Calculated properties

[HSE06 hybrid DFT] GeVSe3 in P-1: theoretical smallest direct gap = 1.81 eV
[r2SCAN meta-GGA] Y₃Rh₉Sn₃Si₂ in P6̄2m, hexagonal: volume = 16.9 A^3/atom
[r2SCAN meta-GGA] Sr₃Sn₄Bi in I4/mcm, tetragonal: ΔEf = -0.69 eV atom⁻¹
[r2SCAN+U] VWF6 in R-3: electron effective mass in the ab plane = 2.7 mₑ, conduction-band effective mass along c = 2.7 mₑ